First-principles data

## amorphous Zr₆₁Ni₃₉ with one added Al atom, relaxed from the largest voids, mean over sites
PBEsol on r2SCAN geometries results
remark: not checked against measurements; a learned potential made the glass; other atoms move most in some hops
insertion energy at the transition state of the easiest hop, with respect to bulk Al: 0.36 eV